Ge(100)-(2×1), with one H on each dimer atom, etch step (*Ge)Ge(OH)3 + H2O(g) → *GeH + Ge(OH)4(g) (H2O breaking the last Ge-Ge back bond; once the site has reacted with 2 H2O), 1.28 nm² cell / r2SCAN+rVV10 (remark: may include the relief of strain in an etched pit) / length of the new Ge-H bond in the product: 1.54 Å